DFT results

| formula | space group | case | theory | remark | result | experimental value |
|---|---|---|---|---|---|---|
| tetragonal silicon(IV) oxide | No. 122 | lead on the silicon site, substitution level 1/16 | HSE06 | - | calculated largest eigenvalue gap in the neighborhood of the Fermi level 4.678 eV; calculated HOMO-LUMO energy gap ΔEHL 4.678 eV | undoped SiO2 (quartz, P3121): band gap = 9.0 eV (approximate) |
| trigonal LiRaFeF6 | No. 149 | - | r2SCAN | - | a-axis lattice constant 5.288 Å; c lattice constant 5.694 Å | - |
| (100)-oriented tetragonal YPd3Au4 surface | No. 139 | 6.1 Å thick film | HSE06 | doubtful | D(E) averaged from about 0.2 eV below to about 0.2 eV above EF 0.262 states/eV per atom | - |
| MgZn2S3 | Imm2 | (010) surface, 17.4 Å film | HSE06 | - | ⟨dNN⟩ 2.337 Å; geometric slab thickness excluding atomic radii 15.86 Å; minimum nearest-neighbour distance 2.268 Å | - |
| tetragonal Hf4Fe | No. 87 | - | HSE06 | - | D(E) averaged from about 0.2 eV below to about 0.2 eV above EF 0.794 states/eV per atom; largest on-site spin moment 1.767 μ_B | - |
| triclinic bismuth orthotantalate | No. 2 | carbon on the oxygen site (site 2 of 8), with 3.12% carbon | r2SCAN+rVV10 | - | total spin magnetic moment of the cell 2 μ_B; largest on-site spin moment 1.142 μ_B | - |
| (110)-oriented tetragonal TiMnRh2 surface | No. 123 | 8.7 Å thick film | PBEsol | - | surface energy γ 2.1 J m⁻² | - |
| (100)-oriented tetragonal CdHg2Zn2Te5 surface | No. 119 | 4.5 Å thick film | HSE06 | - | IP 5.5 eV | - |